crystal, system, method, remark, result
the reaction CH* → C* + H* on Rh(100), -, harmonic transition-state theory on optB88-vdW//rev-vdW-DF2, the same calculation in rev-vdW-DF2 missed its lab check on barriers, "log10 of the rate constant of the forward reaction in s⁻¹ at 200 °C 6.7; log10 of the rate constant of the forward reaction in s⁻¹ at 300 °C 7.8; log10 of the rate constant of the forward reaction in s⁻¹ at 400 °C 8.7; 300 °C reverse rate constant per site at unit coverages, log10(k/s⁻¹) 5.6"
elementary step IrH(PF3)4* → IrH(PF3)3* + PF3* over Ir(111) in the presence of 5.6 preadsorbed CO species per nm², 1.61 nm² surface supercell, harmonic transition-state theory on RPBE//rev-vdW-DF2, "an adsorbed state may be short-lived; no saddle was found on the path; the reactant is unbound in this method, so this means little", log10 of the rate constant of the forward reaction in s⁻¹ at 200 °C -16.8; log10 of the rate constant of the forward reaction in s⁻¹ at 300 °C -11.6; log10 of the rate constant of the forward reaction in s⁻¹ at 400 °C -7.9
α-hydrogen elimination Ru(C2H5)Cp(CO)2* → Ru(CH3CH)Cp(CO)2* + H* over Ru(10-15) precovered with 4.1 C2H5 per nm², 1.69 nm² surface supercell, harmonic transition-state theory on RPBE//rev-vdW-DF2, "may be too fast, as any rise to the separated fragments isn't counted; the reactant is unbound in this method, so this means little", log10 of the rate constant of the forward reaction in s⁻¹ at 200 °C 12.7; log10 of the rate constant of the forward reaction in s⁻¹ at 300 °C 12.8; log10 of the rate constant of the forward reaction in s⁻¹ at 400 °C 12.9